Calculated properties

Compound & Space group & Case & Functional & Result \\
\hline
GaIn2BSb4 & Pm & - & PET-OMat-S (machine-learned potential) & volume 29.9 Å³/atom \\
Ga5AlN6 & P31m, trigonal & under biaxial strain of +0.75% in the (0001) plane & PBE & energy relative to the unstrained cell 1.651 meV/atom; mean in-plane stress, positive in tension 2.974 GPa \\